Cd3HgS4 in Pm-3m | RPA@r2SCAN (remark: doubtful: the cell and its end members may not have kept one structure) | energy of mixing from CdS and HgS in the Fm-3m structure: 7.578 meV/atom